Calculated properties

BaAu3Si (I4mm) was studied in PET-MAD-S 1.6 (machine-learned potential), where its shear modulus (Hill average) equals 23.88 GPa, its Young's modulus (Hill average) equals 64.80 GPa, its elastic constant C11 equals 122.0 GPa, its elastic constant C12 equals 38.19 GPa, its elastic constant C13 equals 62.06 GPa and its elastic constant C33 equals 111.6 GPa.
Within PBEsol, tetragonal LaCoGa₅ intermetallic (P4/mmm, No. 123) (remark: without LO-TO splitting) is found to have a highest zone-center phonon frequency of 231 cm-1.
tetragonal Zr₂AuAg intermetallic (P4/mmm, No. 123) was studied in PET-OMat-S (machine-learned potential), where its shear modulus (Hill average) equals 21.54 GPa, its Young's modulus (Hill average) equals 60.64 GPa, its elastic constant C11 equals 108.8 GPa, its elastic constant C12 equals 104.2 GPa, its elastic constant C13 equals 107.2 GPa and its elastic constant C33 equals 152.3 GPa.
Within HSE12s+SOC, PdAl (P213) (remark: without LO-TO splitting) is found to have a highest zone-center phonon frequency of 336 cm-1.
rhombohedral AlRhF₆ (aluminum rhodium fluoride) (R-3, No. 148) was studied in HSE06, where its elastic constant C13 equals 39.19 GPa, its elastic constant C33 equals 132.8 GPa, its elastic constant C44 equals 76.96 GPa, its Poisson's ratio (Hill average) equals 0.100, its longitudinal speed of sound in a polycrystal equals 5.054 km/s and its transverse speed of sound in a polycrystal equals 3.370 km/s.
Within PBEsol, monoclinic ordered Cd₀.₅Hg₀.₅S₀.₅Te₀.₅ (Pm, No. 6) is found to have a shear modulus (Hill average) of 13.70 GPa, a Young's modulus (Hill average) of 37.62 GPa, a highest zone-centre vibration of the computed cell of 258.5 cm⁻¹, a Poisson's ratio (Hill average) of 0.373, a longitudinal speed of sound in a polycrystal of 3.185 km/s and a transverse speed of sound in a polycrystal of 1.434 km/s.
Within MS0, RbK2LaCl6 (R3) is found to have a formation energy of -2.33 eV/atom.
Al2Zr2Zn (I4/mmm) was studied in r2SCAN, where its resistivity times mean free path, ρλ (along c) equals 19.88 10⁻¹⁶ Ω m².
Within SevenNet-0 (machine-learned potential), chalcopyrite ZnGeP₂ (+1% equibiaxial strain in (110), other strain components zero) is found to have a lowest optical phonon at the zone centre (negative if imaginary) of 89.40 cm⁻¹.
Within HSE06, trigonal CsLuS₂O₈ (P-3m1, No. 164) is found to have a theoretical band gap of 7.36 eV.
Within HSE06, orthorhombic ordered Zr₀.₅Ti₁.₅PbO₂ (Amm2, No. 38) is found to have a volume of 15.9 Å³/atom.
Within PBEsol, In2AlAs3 (Imm2) is found to have a volume of 26.2 Å³/atom.